Calculated properties

Q: What does r²SCAN+rVV10 give for C<sub>12</sub>H<sub>10</sub>Br<sub>2</sub>CdN<sub>4</sub>S<sub>4</sub> (P2<sub>1</sub>2<sub>1</sub>2)?
A: The computed band gap is 2.57 eV.

Q: What does r2SCAN give for Bi<sub>4</sub>Cu<sub>4</sub>S<sub>9</sub> (Pnma)?
A: The formation energy per atom is -0.35 eV atom⁻¹.

Q: What does r²SCAN+rVV10 give for Sn<sub>3</sub>SbTe<sub>2</sub> (I4mm)?
A: The formation energy per atom is -0.17 eV atom⁻¹.

Q: What does r2SCAN give for Hf3Co2Ru (P4/mmm)?
A: The plasma frequency ω<sub>p</sub> is 4.00 eV, the square root of the mean-square Fermi velocity is 5.29 ×10⁵ m/s, the ρλ is 17.3 ×10⁻¹⁶ Ω m², the ħω_p,min is 3.42 eV, the highest plasma frequency ω<sub>p</sub> in any direction is 4.26 eV and the ρλ along the most favorable axis is 15.4 ×10⁻¹⁶ Ω m².

Task: estimate the r2SCAN result for Eu<sub>2</sub>Re<sub>6</sub>S<sub>11</sub> (R-3c).
Answer: CBM effective mass 4.00 m0

Task: estimate the r2SCAN result for ordered Y<sub>2</sub>Mg<sub>0.5</sub>Zn<sub>0.5</sub> (P4/mmm).
Answer: shear elastic modulus 28.4 GPa, Young's modulus 70.9 GPa, ν 0.25, calculated density 4.39 g cm⁻³, K 46.4 GPa and universal anisotropy index A^U 1.3

Task: estimate the r2SCAN result for Cd2SiO4 (Fddd).
Answer: hole mass along the a-axis 2.9 m0, hole mass parallel to the c-axis 3.6 m0 and m<sub>h</sub>* along b 4.2 m0

Task: estimate the r2SCAN result for MgHf<sub>2</sub>In (P4/mmm).
Answer: free-carrier plasma energy without interband screening 4.60 eV, minimum unscreened plasma energy over polarizations 3.61 eV, lowest plasmon excitation energy 14.16 eV, plasmonic quality factor −ε<sub>1</sub>/ε<sub>2</sub> at 633 nm 0.03, fraction of incident sunlight absorbed by an opaque specimen 43 % and visible light transmittance of a 10 nm film 29 %